[GFN1-xTB (tight binding)] 4H-CSi in #186, P63mc symmetry prior to optimization: ΔE relative to P3m1 = -658.3 meV/atom